Calculated properties

| compound | space group | system | method | remark | result |
|---|---|---|---|---|---|
| free-standing (011) slab of polar orthorhombic (Pca21) HfO2 with 4 cation layers | - | polar axis c, with 3 H2O taken up on each face and 1 × (H⁺ taken off on the positive face and H⁺ added on the negative face) per 37 Å² cell | r2SCAN+rVV10 | not checked against measurements | Δd_1,2/d_bulk (cation layers counted from the positive-polarization face) -6.4 %; Δd_2,3/d_bulk (cation layers counted from the positive-polarization face) 3.9 %; Δd_3,4/d_bulk (cation layers counted from the positive-polarization face) -5.4 % |
| non-crystalline InGaZnO4 formed by cooling at 3 kelvin per picosecond | - | Ga atom (neighbours O at 1.81, 1.88 and 1.93 Å; H at 1.53 Å; nearest metal Zn at 2.77 Å; 1.53 Å from the defect) at an O vacancy holding two H (charge 0; as two H on metals; the missing O was bonded to 2 In and 1 Zn; nearest metals In at 2.0 Å, In at 2.1 Å, Zn at 2.2 Å, Ga at 2.9 Å and Zn at 3.3 Å) | r2SCAN | not checked against measurements; a learned potential made the glass; with the core hole its sign may differ | initial-state Ga 1s core-level binding energy shift relative to the Ga average in the defect-free film 0.10 eV; initial-state contribution to the Ga 1s binding energy shift, referenced to the same atom with no defect present -0.11 eV |
| substitutional Ag at the Ti site 4.0 Å below the Al-terminated Al3Ti(110) surface | - | - | rev-vdW-DF2 | - | Ag z-coordinate relative to the top atoms of the clean slab (positive towards vacuum) -3.77 Å; Ag off-centering distance 0.25 Å; distance from the silver atom to its nearest aluminum neighbor 2.71 Å; q_Bader(Ag) -1.05 e; maximum host-atom displacement Δr_max 0.23 Å |
| α-cristobalite SiO2(101) surface with a single-silanol density of 4.9 nm⁻² | - | reaction O-HfCl3* + MeNH2 → O-HfCl2(NHMe)* + HCl (co-reactant's ligand exchange; following O-H* + HfCl4 → O-HfCl3* + HCl; the grafted Hf is bonded to one O and one OH of the surface), 1.63 nm² cell | transition-state theory on HSE06-D3(BJ)//r2SCAN+rVV10 | r2SCAN+rVV10 missed its lab check on barriers; a lower path may exist; the products lie above the transition state; the saddle may be that of another motion | base-10 logarithm of the per-site rate (s⁻¹, per free site) of barrier crossing from the gas at 1 Torr and 300 °C -2.4; base-10 logarithm of the per-site rate (s⁻¹, per free site) of barrier crossing from the gas at 1 Torr and 400 °C -1.6; lg(k/s⁻¹), adsorbed state → TS, at 100 °C -10.0; lg(k/s⁻¹), adsorbed state → TS, at 200 °C -4.8; lg(k/s⁻¹), adsorbed state → TS, at 300 °C -1.3; lg(k/s⁻¹), adsorbed state → TS, at 400 °C 1.1 |
| Li5Ni3N3 | P-62m | (10-11) top surface, current along [-12-10], single crystal with fully diffuse surfaces | r2SCAN + a Boltzmann size-effect model | not checked against measurements; its bulk resistivity comes from a calculation that missed its lab check | line resistivity at 295 K (5 nm CD, aspect ratio 1) 874 uOhm cm; line resistivity at 295 K (10 nm CD, aspect ratio 1) 456 uOhm cm; line resistivity at 295 K (20 nm CD, aspect ratio 1) 247 uOhm cm |
| β-ZrF4 (100) surface | - | reaction Zr* + F* + HBr(g) → ZrBr* + HF(g) at a top Zr atom (originally bonded to 6 F), 1.54 nm² cell | ωB97M-V//r2SCAN+rVV10 | not checked against measurements | reaction energy of the ligand uptake step 0.28 eV |
| nickel (Ni) | Fm-3m, No. 225 | cadmium as a solute on the (111) face, unreconstructed, with the A step (close-packed, with a square microfacet), on the vicinal (557) surface with terraces 12.0 Å wide, one Cd per 7.3 Å of step | PBEsol | not checked against measurements | energy gain on moving from the preferred terrace site to the preferred step site (positive if more stable at the step) 0.36 eV; change in step formation energy per unit length when Cd moves from a terrace site to a step site -49 meV/Å; log10 of the step-to-terrace site occupancy ratio (most stable site of each, dilute Boltzmann estimate at 25 °C) 6.1; log10 of the step-to-terrace site occupancy ratio (most stable site of each, dilute Boltzmann estimate at 200 °C) 3.8; log10 of the step-to-terrace site occupancy ratio (most stable site of each, dilute Boltzmann estimate at 400 °C) 2.7 |
| an isolated pair of neutral Ge and Tl atoms | - | lowest electronic state found, positive if the Tl end is positive | scalar-relativistic r2SCAN | - | dipole moment function μ(R) at R = 0.35 Å -2.29 D; dipole moment function μ(R) at R = 0.4 Å -3.65 D; dipole moment function μ(R) at R = 0.45 Å -3.10 D; dipole moment function μ(R) at R = 0.5 Å 1.01 D; dipole moment function μ(R) at R = 0.6 Å 2.61 D; dipole moment function μ(R) at R = 0.7 Å -0.08 D |
| wurtzite GaN with Mg on 25% of the cation sites and Si on 25% of the cation sites | - | stress-free, one quasi-random Ga24Mg12Si12N48 cell, single domain | PBEsol | not checked against measurements | piezoelectric coefficient e33 1.09 C/m²; piezoelectric coefficient e31 -0.45 C/m²; piezoelectric coefficient e15 -0.28 C/m²; e31,f -0.78 C/m² |
| Pd cluster with 3 atoms on W(110) | - | unreacted with the surface | RPBE | the same calculation in r2SCAN+rVV10 missed its lab check | energy of the heaped or upright form less the flat-lying form 2.37 eV |
| surface reaction SiI2CH3(ad) → CH3(ad) + SiI2(ad) on Si-terminated TiSi2(021) (C49 phase, axis order a < c < b) | - | - | rev-vdW-DF2 | further bonds break past the saddle | d(C–Si) at the transition state for the bond being cleaved 2.17 Å; magnitude of the TS imaginary frequency with the slab atoms held fixed 231 cm⁻¹; total net Bader charge of the adsorbed species in the TS geometry -0.51 e; ΔE_ZPE‡ for the forward reaction -0.09 eV |
| monoclinic gallium oxide | - | migration of the Hf_Ga–Vac_Ga pair, path: the lowest for long-range travel along one line, charge -2 | r2SCAN | depends on the cell's size; not checked against measurements | minimum eigenvalue of ΔPij = Pij(saddle) − ⟨Pij(ground state)⟩, averaged over orientations, P being the elastic dipole tensor (positive for expansion) -7.2 eV; middle eigenvalue of ΔP = P_saddle − ⟨P_ground state⟩, with ⟨ ⟩ the average over orientations (positive for lattice expansion) -0.2 eV; largest eigenvalue of ΔPij = Pij(saddle) − ⟨Pij(ground state)⟩ averaged over orientations (positive for lattice expansion) 16.7 eV |
| a free-standing (10-10) film of 6 cation layers cut from wurtzite (P63mc) GaN | - | 2×1 cell, with 3 HF taken up on each face per 33 Å² cell | one-shot HSE06 on r2SCAN+rVV10 orbitals and geometries | this method missed its lab check; some molecules are loosely bound and turn easily; sensitive to the arrangement of H; the k-mesh can miss a band edge | ionization energy (IE) from the bulk VBM to the mean vacuum level of the two faces 8.71 eV |
| OH-terminated m-ZrO2(-111) (4.5 bridging OH nm⁻²) | - | O atom (in C9H17N2O3Zr; bonded to 2 O) of the adsorbed product of the step O-Zr(C5H5)(NMe2)2* + O3 → O-Zr(NMe2)2(C5H5O3)* (earlier: ZrCp(NMe2)3 binds at O-H and loses NMe2 as HNMe2), coverage 0.75 per nm² | r2SCAN+rVV10 | the product may have lower forms | d(O–O) 1.43 Å; height along the surface normal, measured from the adsorbate-free slab's topmost heavy atom 5.2 Å |
| step HF* + O* → OH* + F* on the (211) facet of Ir | - | - | harmonic transition-state theory on r2SCAN+rVV10//rev-vdW-DF2 | the same calculation in rev-vdW-DF2 missed its lab check on barriers | common logarithm of the rate constant of the forward reaction in s⁻¹ per site, at 200 °C and unit coverages 11.4; common logarithm of the rate constant of the forward reaction in s⁻¹ per site, at 300 °C and unit coverages 11.3; common logarithm of the rate constant of the forward reaction in s⁻¹ per site, at 400 °C and unit coverages 11.2; log10 kb (s⁻¹ per site, unit coverages) at 300 °C 6.5 |
| P4mm BaTiO3(001) ferroelectric capacitor with SrO-terminated SrRuO3(001) top and bottom electrodes in short circuit | - | 17 cation planes thick, ending in TiO2, cubic perovskite SrRuO3 strained to fit the film, abrupt single-domain model, with Hf in place of all the outermost cations at its top interface, polarized toward the top interface | PBEsol on r2SCAN+rVV10 geometries | not checked against measurements; a band edge may be pinned at the Fermi level | electric field across the film thickness (negative when opposing the polarisation) -2.2 MV/cm |